We ran vdW-DF2 on WCl6 adsorbed on Ru(0001), with a quarter layer of O in hcp hollows (2×2) (coverage 0.99 per nm², reacted: split into WCl4 (on O and Ru) and 2 × Cl (on Ru), 2 W-Cl bonds opened) and found that its shortest bond from adsorbate W to surface O is 1.77 Å.